Simulation summary

Crystal & Method & Remark & Result \\
\hline
amorphous Al51La37Ba12 oxynitride with 32% N & r2SCAN with HSE06's shift & a learned potential made the glass & calculated band gap energy by the Tauc method 3.60 eV; n at 633 nm 2.050 \\
amorphous Ta62Zn38 oxide & r²SCAN & a learned potential made the glass & ε_s 17.6 \\